r2SCAN+D3(BJ) gives the (10-10) surface of InBiO2 (P63/mmc) (11.6 Å film) (remark: doubtful) a density of electronic states g(E) within roughly 0.2 eV on either side of the Fermi level of 0.108 states/eV per atom.

DFT (LDA) gives the (10$\bar{1}$1) facet of Au$_2$Pt (No. 164) (d$_{slab}$ = 11.6 Å) a density of electronic states g(E) within roughly 0.2 eV on either side of the Fermi level of 0.478 states/eV per atom.

DFT (LDA) predicts that the (110) surface of Zr2MoCu (P4/mmm) (7.1 Å film) has a density of electronic states g(E) within roughly 0.2 eV on either side of the Fermi level of 1.127 states/eV per atom.

hybrid DFT (HSE06) predicts that the (100) facet of InPd (No. 12) (d$_{slab}$ = 12.2 Å) has a density of electronic states g(E) within roughly 0.2 eV on either side of the Fermi level of 0.381 states/eV per atom.

HSEsol gives the (001) facet of B31 NiSi (d$_{slab}$ = 11.0 Å) a density of electronic states g(E) within roughly 0.2 eV on either side of the Fermi level of 0.246 states/eV per atom.

DFT (LDA) predicts that a sheet of HfSnSSe3 (Pm) (1 layer) has a density of electronic states g(E) within roughly 0.2 eV on either side of the Fermi level of 0.204 states/eV per atom.

DFT (LDA) gives the (11$\bar{2}$0) facet of CrTiC (No. 160) (d$_{slab}$ = 8.9 Å) a density of electronic states g(E) within roughly 0.2 eV on either side of the Fermi level of 0.741 states/eV per atom.

DFT (r2SCAN) predicts that a slab model of the (110) surface of InZnY$_2$ (t ≈ 8 Å, outermost In atoms replaced with Cd) (remark: doubtful) has a density of electronic states g(E) within roughly 0.2 eV on either side of the Fermi level of 0.880 states/eV per atom.